compound  symmetry  experiment  functional  VRH Poisson's ratio  polycrystalline longitudinal sound velocity [km/s]  transverse wave speed cT in a polycrystalline solid [km/s]  Debye temperature from elastic constants [K]
cubic strontium hafnate  Pm3̄m  SrHfO3 (orthorhombic perovskite, Pnma): longitudinal speed of sound = 6118 m/s (ceramic, 298 K, 91% dense, ultrasonic pulse-echo), transverse speed of sound = 3531 m/s (ceramic, 298 K, 91% dense, ultrasonic pulse-echo), Debye temperature = 490 K (ceramic, from elastic constants, 91% dense, ultrasonic pulse-echo)  PBE  0.248  6.355  3.679  500.0